{"compound": "monoclinic Co5Na12Sn31", "space_group": "C2", "method": "r2SCAN meta-GGA", "calculated bandgap [eV]": 0.00}
{"compound": "tetragonal MgSe (magnesium selenide)", "space_group": "P42/mnm", "method": "r2SCAN meta-GGA", "net spin moment [μB per atom]": 0.00}
{"compound": "orthorhombic CrO5S", "space_group": "P212121", "method": "r2SCAN+U", "enthalpy of formation [eV/atom]": -1.67}
{"compound": "monoclinic Mn5NiSi6", "space_group": "P21/m", "method": "r2SCAN meta-GGA", "enthalpy of formation [eV/atom]": -0.24}
{"compound": "Sc2MoFe3", "space_group": "R-3m", "system": "double counting: fixed, bands: r2scan, kelvin: 600", "method": "r2SCAN+DMFT at 600 K with a fixed double counting", "magnetic-ion PDOS normalized to the total DOS at the poorer DMFT gap edge (0 when the gap is absent or determined by a wide band) [%]": 0.00}
{"compound": "triclinic Au2O3Sb", "space_group": "P-1", "method": "r2SCAN+rVV10", "calculated bandgap [eV]": 0.00}
{"compound": "tetragonal Fe6Mn2Zr (1 1 2)", "space_group": "I41/amd", "method": "r2SCAN meta-GGA", "work function φ [eV]": 4.08}
{"compound": "tetragonal MoO4Sn2", "space_group": "P42/m", "method": "r2SCAN+rVV10", "mean atomic volume [Å³/atom]": 15.2}
{"compound": "trigonal EuNd2Se6V", "space_group": "P-3m1", "method": "r2SCAN meta-GGA", "enthalpy of formation [eV/atom]": -1.64}
{"compound": "cubic Al12Mo", "space_group": "Im-3", "method": "r2SCAN meta-GGA", "bulk modulus B [GPa]": 96}
{"compound": "cubic Al3GaNi3", "space_group": "Ia-3d", "method": "r2SCAN meta-GGA", "enthalpy of formation [eV/atom]": -0.59}
{"compound": "monoclinic Ga2Mg2N5P", "space_group": "Cc", "method": "r2SCAN+rVV10", "enthalpy of formation [eV/atom]": -0.98}
{"compound": "orthorhombic B2BeO4 (1 0 0)", "space_group": "Pna21", "method": "r2SCAN meta-GGA", "ionization energy [eV]": 7.37}
{"compound": "rhombohedral O6PbY2Zr", "space_group": "R3", "method": "r2SCANh", "enthalpy of formation [eV/atom]": -3.27}
{"compound": "monoclinic BaO7W2", "space_group": "P21/c", "method": "r2SCAN meta-GGA", "mean atomic volume [Å³/atom]": 13.5}
{"compound": "Y4SbO4I", "space_group": "C2/m", "system": "(100) surface", "method": "r2SCAN meta-GGA", "surface formation energy [J m-2]": 0.58}